* CTe2 (Pa-3, cubic): rev-vdW-DF2 (remark: doubtful: it includes the strain energy of another functional's geometry) energy relative to the Ibam structure 294.4 meV/atom